First-principles data

Compound & Theory & Remark & Result \\
\hline
P4/nmm SrHCl(001) on P63/mmc WSe2(0001) & r²SCAN+rVV10 & - & work of separation 0.243 J/m²; shortest distance across 3.55 Å; interface dipole 0.0541 eV \\
Im-3m Na(110) on Pm-3m RbCaF3(110) & r²SCAN+rVV10 & this method failed a lab check: work of separation & work of separation 0.424 J/m² \\
Sc3InN(111)/Ca2Pt3O8(0001) & r²SCAN+rVV10 & this method failed a lab check: work of separation & work of separation 7.91 J/m² \\
CuAu3(111)/Ru(0001) & r²SCAN+rVV10 & - & work of separation 3.62 J/m²; shortest distance across 2.74 Å; contact potential 0.206 eV \\